- a-Al2O3 on a-InGaZnO4, Ga atom (bonded to 4 O at 1.80 to 2.01 Å and 1 F at 2.04 Å; bonded to the added F; 5.3 Å into the amorphous InGaZnO4 from the interface) at an O vacancy with added F (charge +1; 6.3 Å into the amorphous InGaZnO4 from the interface) in a stack: PBEsol ΔSCF on HSE06 geometries (remark: atoms' shifts narrowly missed their lab check; one small model of the interface) Ga 2p CLS vs. the same atom with the defect absent 0.50 eV, initial-state term of ΔEB(Ga 2p) relative to the same atom in the defect-free model 0.44 eV, core-hole screening contribution to the Ga 2p shift with respect to the same atom in the absence of the defect 0.06 eV
- amorphous Si2N2O with NH2, OH and NH surface densities of 1.7, 3.4 and 3.4 nm⁻², respectively, etch step (*N)(*O)2Si(OH) + H2O(g) + H2O(g) → (*N)(*O)Si(OH)2 + *OH + H2O(g) (H2O breaking the Si-O back bond, with a second H2O as the proton's relay), Si site with initial Si-O bond lengths of 1.62, 1.63 and 1.63 Å and Si-N of 1.71 Å, cleavage of the 1.63 Å bond, 1.18 nm² surface cell: rev-vdW-DF2//r2SCAN+rVV10 (remark: not checked against measurements; one patch of a glass that a learned potential made; one site of one small amorphous model; the surface is metastable, as it has a lower form) ΔE_ads of the co-adsorbed reactant pair (negative if favorable) -1.49 eV, overall reaction energy at the best site identified (reactants and products both separated) -0.22 eV
- amorphous SiO2 surface model (OH coverage = 4.1 nm⁻²), band of the O-H stretch of weakly hydrogen-bonded OH bonded to Si (one mode per cell) at the reacting site after the step O-H* + (O)2Hf(C5H5)(NMe2)* → (O)3Hf(C5H5)* + HNMe2 (earlier: HfCp(NMe2)3 binds at O-H and loses NMe2 as HNMe2, then the grafted group loses NMe2 as HNMe2 to another O-H), cell area 1.5 nm²: DFT-PBEsol (remark: one small patch, and a learned potential made the glass; the product may have lower forms) d_avg of the bonds involved in the stretching mode 0.974 Å
- InGaZnO4 (P2/m), vacancy of In next to interstitial H, with its cations ordered, on the In site with 6 O neighbours at a mean 2.19 Å, net spin 1 μB at charge -1 and 0 μB at charge -2: hybrid DFT (HSE06) total mass-weighted distortion ΔQ (-1/-2) 2.96 amu^½ Å, largest single-atom relaxation between charge states -1 and -2 0.19 Å
- CoSi (P213), free-standing 1.75 nm thick (100) film, 32 atomic layers, both faces Co/Si-terminated and cut 0.87 Å above the next Co/Si layer, with 5.2 O atoms/nm² adsorbed in an ordered layer on the top face: RPBE on rescaled r2SCAN geometries (remark: not checked against measurements) surface binding energy per adsorbed O atom with respect to ½ O2 (negative if favourable, not ZPE-corrected) -2.37 eV
- hexagonal gallium nitride, B substituting for Ga complexed with a N interstitial (B_Ga–N_i), charge -1, Cs symmetry, local vibrational mode: the 3rd highest of 10, shared by the defect's N and B: RPBE at r2SCAN's lattice harmonic frequency 815 cm-1
- ZB gallium arsenide, N interstitial (N_i), net spin moment: 0 μB for charge +1, 1 μB for charge 0, metastable defect configuration for charge +1: hybrid DFT (HSE06) total mass-weighted distortion ΔQ (+1/0) 1.24 amu^½ Å, largest single-atom relaxation between charge states +1 and 0 0.04 Å
- amorphous oxide with a metal composition of In:Ga:Zn = 1:4:1, O atom (neighbours Ga at 1.80 Å (which has 3 O), Ga at 1.95 Å (5 O), Zn at 1.95 Å (4 O); 2.7 Å from the defect) at an O vacancy (charge +2; the missing O was bonded to 1 In, 1 Ga and 1 Zn; nearest metals Ga at 2.4 Å, Zn at 2.6 Å, In at 2.6 Å, Ga at 2.8 Å and Ga at 2.9 Å), spectral broadening 1 eV, measured ZnO peak used as the energy calibration standard: LAK with a full core hole on r2SCAN geometries (remark: not checked against measurements; a learned potential made the glass) maximum cross-section σ_max of the 1st of 5 O K-edge absorption peaks 0.38 Mb, O K-edge XAS intensity at the top of peak 2 of 5 (as a cross section) 0.92 Mb, oxygen K-edge X-ray absorption cross section at peak 3 of 5 0.91 Mb, cross section at the 4th of 5 maxima in the O K-edge XANES 0.65 Mb, cross section at the 5th of 5 maxima in the O K-edge XANES 0.47 Mb
- [Ni(C10H13N2O8)]⁻ in aqueous solution, distorted octahedral, triplet, ligand bound by 2 amine N and 4 carboxyl O, protonated at carboxyl O; ligand, in any protonation state: ethylenediaminetetraacetate: B3LYP-D4/C-PCM with no outer waters O-H bond distance (most positive H) 0.978 Å, vibrational ZPE 658.0 kJ/mol, ligancy of Ni 6
- S-substituted monoclinic HfO2(-111) (5.3 S/nm² on O sites, starting from the bare surface), recoil ejection of HfS from the surface, HfS with its bridging ligands kicked collectively along the outward normal, 3 Hf–O + 2 Hf–S + 1 S–Hf bonds to the surface, Hf depth 1.44 Å below the top atom, cell area 1.31 nm², 0 K: RPBE on r2SCAN geometries (remark: not checked against measurements) energy cost of removing a neutral HfS group with both fragment and surface held rigid 12.46 eV
- hexagonal lanthanum oxide, Al substituting for La complexed with N substituting for O (AlLa–NO), charge 0, spin 1/2, on the O site with 6 La at a mean 2.73 Å, about Cs symmetry, nucleus: La with 6 O at 2.38 to 2.75 Å and 1 N at 2.70 Å, 2.7 Å from the atom with the most spin, mean of 2 alike: DD-PBE0 on HSE06 geometries (remark: this charge is never the stable one; the isotropic part lacks core polarization) ¹³⁹La isotropic hyperfine coupling constant -17.3 MHz, b(¹³⁹La) (A∥ = a_iso + 2b) 2.94 MHz
- gas-phase ligand exchange AlH(CH3)2 + Si(CH3)3(N(CH3)2) → AlH(N(CH3)2)(CH3) + Si(CH3)4: transition-state theory with Eckart tunneling on r2SCAN-D4//ωB97X-D3(BJ) (remark: not checked against measurements) log₁₀[k∞(100 °C)/(cm³ molec⁻¹ s⁻¹)] -25.7, log₁₀[k∞(200 °C)/(cm³ molec⁻¹ s⁻¹)] -23.9, log₁₀[k∞(300 °C)/(cm³ molec⁻¹ s⁻¹)] -22.7, log₁₀[k∞(400 °C)/(cm³ molec⁻¹ s⁻¹)] -21.8